First-principles data

formula  symmetry  case  theory  remark  result
alpha-cristobalite SiO2(101) with mixed OSiMe3/OH termination (2.4 and 2.4 groups/nm², respectively)  -  band of the symmetric C-H stretch of CH3 bonded to Si (12 modes per cell), supercell cross-section 1.6 nm²  PBEsol  not checked against measurements; one of several forms of this termination; rough, from few k-points  integrated IR absorption intensity per cell, summed over both in-plane polarisations 20 km/mol
a-In–Ga–Zn–O with cation ratio In:Ga:Zn = 3:1:2  -  O atom (bonded to 3 In and 1 Zn; 3.06 Å from the defect) at an O vacancy holding one H (charge -1; as H on metal; the missing O was bonded to 2 In and 1 Ga; nearest metals In at 2.0 Å, In at 2.3 Å, Ga at 2.4 Å, Ga at 3.0 Å and Zn at 3.5 Å)  HSE06 on r2SCAN geometries  such values missed their lab check; a learned potential made the glass; metals trap two of the electrons, and in HSE06 such forms are almost never as stable as charge +1  NQCC C_Q for ¹⁷O -2.65 MHz
dissociation of adsorbed Al(CH3)F2 into Al(CH3)F* and F* on Al-terminated RuAl(100)  -  -  rev-vdW-DF2  -  breaking Al-F bond distance at the TS 3.27 Å; ν‡ (magnitude of the imaginary frequency, fixed slab) 97 1/cm; net charge on the adsorbate at the saddle point (Bader partitioning) -0.62 e; ZPE difference between transition state and initial state -0.03 eV
gaseous NiCl2(OH2)  -  name: aquadichloronickel  CCSD(T)//ωB97X-D3(BJ)  not checked against measurements  adiabatic ionization potential 10.26 eV; vertical EA 2.17 eV; adiabatic electron affinity EA_ad (anion fragments into a weakly bound complex) 2.64 eV; VDE (anion optimizes to a loose complex of fragments) 3.62 eV
gaseous Ru(PMe3)  -  name: (trimethylphosphine)ruthenium  ωB97M-V without VV10//ωB97X-D3(BJ)  not checked against measurements  electronic contribution to the mean static polarizability 19.3 Å^3
gas-phase ion-pair formation e⁻ + SiF2(NEtMe) → SiF2⁻ + NEtMe⁺ (rearranged) + e⁻  -  -  r2SCAN-D4//ωB97X-D3(BJ)  not checked against measurements  thermodynamic energy threshold E_thr at 0 K 7.01 eV
decomposition of surface-bound MoF6 to surface-bound MoF5 and F on Mo(110) with 5.3 coadsorbed H atoms per nm²  -  cell cross-section 1.12 nm^2  r2SCAN+rVV10//rev-vdW-DF2  the same calculation in rev-vdW-DF2 missed its lab check on clean surfaces' barriers; DFT didn't follow the whole path; the saddle is mainly another motion than the bond's breaking; further bonds break past the saddle  barrier height from the adsorbed reactant to the transition state 0.41 eV
H2O2 adsorbed on a free monolayer of WSe2  -  coverage 0.66 per nm², intact  r2SCAN+rVV10  not checked against measurements  electronic adsorption energy ΔE_ads, exothermic negative -0.23 eV
β-Ga2O3(010), hydroxylated, terminal OH 5.8 nm⁻², bridging OH 5.8 nm⁻²  -  reaction O-H* + GaEt3 → O-GaEt2* + C2H6 (first ligand exchange), periodic surface cell, 1.37 nm²  r2SCAN+rVV10  this method missed its lab check on barriers; a lower path may exist  transition-state energy relative to the adsorbed state 0.75 eV; relative energy of the transition state (zero = separated reactants) -0.58 eV; backward barrier from the adsorbed products 1.51 eV; effective energy barrier including the desorption step (largest climb from any state to any later state) 0.75 eV
gas-phase TeCl⁺ production via e⁻ + TeCl(NH2) → TeCl⁺ + NH2 + 2e⁻  -  -  CCSD(T)//ωB97X-D3(BJ)  not checked against measurements  thermodynamic energy threshold E_thr at 0 K 11.20 eV
IGZO  #10  Fe(Ga), Ga and Zn arranged in rows, +1 charge state, total spin 2, symmetry close to Cs  PBEsol on HSE06 geometries  -  total spin-up minus spin-down population of the Fe atoms 3.14 electrons; total spin-up minus spin-down population of the Ga atoms 0.02 electrons; total spin-up minus spin-down population of the In atoms 0.01 electrons; total spin-up minus spin-down population of the O atoms 0.77 electrons; total spin-up minus spin-down population of the Zn atoms 0.06 electrons
3C-silicon carbide  #216  O(C), most stable geometry for each charge state  DD-r2SCAN  not checked against measurements  one third of the trace of the isotropic elastic dipole tensor, Tr(P)/3, in the +1 charge state with the Fermi energy at the valence-band edge (positive if the defect expands the lattice) -1.6 eV